{"formula": "InMnF3", "sg": "C2/m", "case": "(100) surface, 10.8 Å film", "xc": "DFT-PBEsol", "remark": "not the ground state", "magnetization M [μB/atom]": 1.00}
{"formula": "AsIn3P2", "sg": "Pm", "case": "neutral In_As (site 2 of 2), 24-atom cell, from the pure elements", "xc": "hybrid DFT (HSE06)", "remark": "doubtful: it includes the strain energy of another functional's geometry", "ΔE_f [eV]": 2.70}
{"formula": "scheelite-type BaO4W", "case": "Bi_W, 1 in 4", "xc": "r²SCAN+rVV10", "calculated widest DOS gap near the Fermi level E_F [eV]": 2.562, "calculated highest occupied to lowest unoccupied eigenvalue gap [eV]": 0.000}
{"formula": "GaSi3C3N", "sg": "Pm", "case": "In substituting for Ga, 1 in 4", "xc": "hybrid DFT (HSE06)", "calculated widest DOS gap near the Fermi level E_F [eV]": 3.553, "calculated highest occupied to lowest unoccupied eigenvalue gap [eV]": 3.553}